Task: estimate the r2SCAN result for Ca2Pt4Ga3Al in P-4m2.
Answer: ħω_p 4.14 eV, root-mean-square Fermi velocity 5.38 ×10⁵ m/s, ρ$_0$ × λ 16.2 ×10⁻¹⁶ Ω m², ħω_p,min 3.29 eV, ω$_p$,max 4.50 eV and resistivity–mean free path product along the best axis 13.6 ×10⁻¹⁶ Ω m²

Task: estimate the r2SCAN+U result for triclinic Fe6O34P8Rb7Sm in #2.
Answer: enthalpy of formation -2.44 eV/atom

Task: estimate the r2SCAN+rVV10 result for C18H14O in P-1.
Answer: electron DOS effective mass 11 m_0, conduction-band effective DOS at 300 K 9e+20 cm^-3, energy of the next conduction band above the lowest one 0.00 eV, m$_h$* 7.6 m_0, density of states effective mass of holes 6.6 m_0 and effective valence band density of states (300 K) 4.3e+20 cm^-3

Q: What does r2SCAN give for Mg3Ir2PdIn3 in P-62m?
A: The EFG V$_{zz}$ (Mg) is 1.27 ×10²¹ V/m², the EFG asymmetry parameter η at the Mg site is 0.99, the unsigned quadrupole coupling constant (QCC) of Mg is 6.10 MHz, the highest ν$_{NQR}$(Mg) is 1.62 MHz, the EFG V$_{zz}$ (Pd) is 0.52 ×10²¹ V/m² and the EFG asymmetry parameter η at the Pd site is 0.00.

Task: estimate the HSE06 result for tetragonal AmFr$_2$Br$_4$ in I4/mmm, tetragonal.
Answer: calculated smallest direct gap 1.85 eV

Task: estimate the r2SCAN result for orthorhombic Mo$_2$TaB$_4$ in Immm, orthorhombic.
Answer: cell volume per atom 9.8 Å³ per atom

Q: What does r2SCAN+rVV10 shifted to the HSE06 gap give for C12H26Cl2N6O12Pd in P-1?
A: The principal index of refraction at λ = 589 nm with vibration direction 15° from c is 1.64, the n(589 nm) at 28° from the a axis is 1.65 and the n (λ = 589 nm, E at 46° to b) is 1.75.

Q: What does r2SCAN give for monoclinic ZnIr$_2$Ca$_8$ in Cm, monoclinic?
A: The ρλ product along the least favorable axis is 38.2 ×10⁻¹⁶ Ω m².

Q: What does r2SCAN give for PtAg14Au in Amm2?
A: The number of 5d electrons per platinum atom in filled states is 9.3, the centroid of the occupied Pt 5d PDOS (E$_F$ = 0) is -2.34 eV, the number of 4d electrons per silver atom in filled states is 9.9, the centroid of the occupied Ag 4d PDOS (E$_F$ = 0) is -4.69 eV, the number of 5d electrons per gold atom in filled states is 9.8 and the centroid of the occupied Au 5d PDOS (E$_F$ = 0) is -4.29 eV.

Task: estimate the r2SCAN result for orthorhombic CoScSi$_2$ in Pnma, orthorhombic.
Answer: imaginary part of the interband dielectric function at 3 eV 17 and imaginary part of the interband dielectric function at 5 eV 13

Q: What does r2SCAN give for cubic Ga$_{16}$Rh$_7$Zr$_6$ in Fm$\bar{3}$m, cubic?
A: The average Bader charge of Zr is 1.40 e, the average Bader charge of Rh is -1.17 e and the average Bader charge of Ga is -0.01 e.

Q: What does r2SCAN give for monoclinic PdIrB in P2$_1$/m, monoclinic?
A: The D(E$_F$) with spin-orbit interaction is 0.33 per eV per atom.